Computed values

Compound & System & Functional & Bader charge on the reacting Sn atom in the transition state [e] & Bader charge on the reacting C atom in the transition state [e] & Bader charge on the reacting N atom in the transition state [e] & Bader charge on the reacting H atom in the transition state [e] \\
\hline
α-cristobalite SiO2(101) with 4.9 single silanols per nm² & reaction O-Sn(NMe2)3* → O-SnH(NMe2)2* + MeN=CH2 (β-hydride elimination; following O-H* + Sn(NMe2)4 → O-Sn(NMe2)3* + HNMe2; the grafted Sn is bonded to one O of the surface), 1.63 nm² cell & r2SCAN+rVV10 & 2.19 & 0.61 & -1.29 & -0.39 \\